DFT results

Calculations on CdPb$_6$TeO$_{10}$ in C222$_1$ with r²SCAN yield an electron effective mass along c of 0.40 mₑ, an electron effective mass along [100] of 0.42 mₑ and an electron m* (∥ b) of 0.42 mₑ.
Calculations on La2Y3S4 in C2/m with r²SCAN yield a density of states at the Fermi energy of 0.53 per eV per atom.